| formula | symmetry | case | method | result |
|---|---|---|---|---|
| K2LiMnH6 | P-3m1 | - | r2SCAN | density ρ 1.80 g/cc; ΔE vs. competing phases -22 meV/atom; cohesive energy 2.34 eV atom⁻¹ |
| SrMg(CO3)2 | #148 | (10-14) facet | r2SCAN | IP 6.32 eV |